First-principles data

Q: What does PBE give for the rubidium lutetium bromide RbLuBr₄ [Cmc2₁]?
A: The density is 4.15 g/cm³, the energy above competing phases is 16 meV/atom and the cohesive energy is 3.56 eV/atom.

Task: estimate the PBE result for intermetallic Rb₂AuBi [Cmcm].
Answer: volume 41.5 Å³/atom